rev-vdW-DF2 run on bare AlN(10-10), ordered monolayer of the carboxylic acid C9H18O2 (R-COOH → RCOO* + H*, R = octyl, H* on a surface anion), 2.59 molecules per nm², 2 per cell (remark: this kind of calculation missed its lab check; such changes were mostly too negative) finished: coating-induced vacuum level shift without band bending = -1.50 eV
optB88-vdW on rev-vdW-DF2 geometries run on bare (001)-oriented monoclinic ZrO₂ surface, ordered monolayer of the carboxylic acid C7H6O2 (R-COOH → RCOO* + H*, R = phenyl, H* on a surface anion), 3.73 molecules per nm², 1 per cell (remark: this kind of calculation missed its lab check; such changes were mostly too negative; the surface may rebuild to a lower form; includes a rearrangement of the surface) finished: coating-induced vacuum level shift without band bending = -1.99 eV
r2SCAN+rVV10 on rev-vdW-DF2 geometries run on clean (101) facet of anatase-phase TiO₂, ordered monolayer of the thiol C12H10S (R-SH → RS* + H*, R = biphenyl-4-yl, H* on a surface anion), 5.17 molecules per nm², 2 per cell (remark: this kind of calculation missed its lab check; such changes were mostly too negative; protons moved, so the layer isn't quite the equation's product) finished: coating-induced vacuum level shift without band bending = -1.24 eV
BEEF-vdW on rev-vdW-DF2 geometries run on unfunctionalized NiAl(110), ordered monolayer of the phosphonic acid C12H27O3P (R-PO(OH)2 → RPO3* + H2, R = dodecyl), 4.33 molecules per nm², 1 per cell (remark: this kind of calculation missed its lab check; such changes were mostly too negative) finished: work-function modification Δϕ due to the coating = -1.94 eV